Simulation summary

compound & system & method & remark & specific resistance of one spin channel alone (spin up) [fΩ m²] & specific resistance of one spin channel alone (spin down) [fΩ m²] \\
\hline
Σ19 (116)[1-10] symmetric tilt grain boundary in CsCl-type RuAl & - & LDA + Landauer transport & the same calculation in r2SCAN missed its lab check on pure metals' clean boundaries; its magnetic state is unsure & 1.16 & 1.16 \\
Co at the Σ5 (001) twist grain boundary in fcc Rh & substituting for Rh, 1.38 solute atoms per nm² & PBEsol + Landauer transport & the same calculation in r2SCAN missed its lab check on pure metals' clean boundaries; what a magnetic solute adds depends strongly on the functional; may not be converged & 0.903 & 0.862 \\
Mo at the Σ5 [001] symmetric tilt grain boundary with (310) boundary plane in fcc Cu & substitutional at Cu site, 4.95 solute atoms/nm² & PBEsol + Landauer transport & the same calculation in r2SCAN missed its lab check on pure metals' clean boundaries; what a magnetic solute adds depends strongly on the functional; the functionals differ on the solute's moment; may not be converged; its magnetic state is unsure & 1.79 & 1.79 \\